DFT results

[TM] intermetallic YAu₅ (space group P6/mmm): formation energy per atom = -0.31 eV atom⁻¹
[HSE06] MgSnPAs (space group Cc): average volume per atom = 26.3 Å^3/atom
[PBEsol] KAu₂SbSe₄ (space group I4̄2m), in the KAg₂SbSe₄ lattice (remark: without LO-TO splitting): highest-frequency Γ mode without LO–TO splitting = 215 1/cm
[HSE12s] intermetallic NbCoGa₂ (space group P4/mmm), uniaxial [100] strain of -3%, laterally clamped (remark: doubtful): E_strain = 7.526 meV atom⁻¹, uniaxial normal stress (compression negative) = -4.673 GPa
[HSE06] CsKRbLaI6 (space group R3): volumetric mass density = 3.429 g/cc, average distance from each atom to its closest neighbor = 3.333 Å, lattice parameter along the a axis = 8.968 Å, c lattice constant = 24.15 Å, average bond length from Rb to its 6 closest atoms = 3.750 Å, average bond length from K to its 6 closest atoms = 3.574 Å
[PBEsol] Ba3SrNb2O9 (space group P-3m1), +2% uniaxial strain along [11-20]: lowest zone-center optical phonon frequency (negative if imaginary) = -112.2 1/cm, orientationally averaged electronic relative permittivity εr,∞ = 4.594, static refractive index n(0) averaged over directions = 2.143
[PET-MAD-S 1.6 (machine-learned potential)] silver zinc aluminum sulfide (AgZn₂AlS₄) (space group I4̄2m): formation energy per atom = -0.97 eV atom⁻¹
[LDA] niobium hafnium carbide (NbHf₃C₄) (space group Pmmm): near-Fermi-level density of states (DOS, window half-width ≈ 0.2 eV) = 0.224 states/eV per atom